First-principles data

| Crystal | Symmetry | Functional | Remark | Formation energy referenced to the C2/m phases of HfSnS₄ and HfSnTe₄ [meV/atom] |
|---|---|---|---|---|
| ordered HfSnTe₂.₅S₁.₅ | P1, no. 1 | BEEF-vdW | doubtful: it includes the strain energy of another functional's geometry | -11.92 |